| Formula | Symmetry | System | Functional | Remark | Result |
|---|---|---|---|---|---|
| cubic barium zirconate | - | F(O) defect | DFT-HSE06 | further charges may be stable | charge-state transition level (0/+1) referenced to the VBM 4.69 eV; charge-state transition level (0/+1) under the CBM 0.00 eV |
| CuGePS | #160 | C(P) defect | r2SCAN with HSE06 band edges | - | charge-state transition level (-1/0) referenced to the VBM 0.05 eV; charge-state transition level (-1/0) under the CBM 0.59 eV |